Within r²SCAN+SOC, a (10-10) slab of Zr2CuZn6 intermetallic (P-3m1) (9.3 Å film) is found to have a work function of 3.82 eV.